Calculated properties

When hafnium disulfide (HfS2) (space group Pnma) is calculated with derived from perturbation theory for the dielectric response (r2SCAN), the highest principal index of refraction is 3.38 and the largest principal Born effective charge of Hf is 4.75 e.